crystal, system, method, remark, s-like net spin within the atom's PAW radius [electrons], spin-up minus spin-down p occupancy of the atom's PAW sphere [electrons]
amorphous InGaZnO4 generated with a cooling rate of 3 K/ps, "O atom (neighbours Ga at 1.83 Å (which has 4 O), Zn at 1.94 Å (4 O), In at 2.14 Å (5 O); H at 2.25 Å; 2.25 Å from the defect) at interstitial H (charge 0; as H on metal; nearest metals Zn at 1.7 Å, Ga at 2.1 Å, Zn at 2.8 Å, Ga at 3.2 Å and In at 3.4 Å)", LAK on r²SCAN geometries, a learned potential made the glass; this form is never the stable one in HSE06, 0.009, 0.127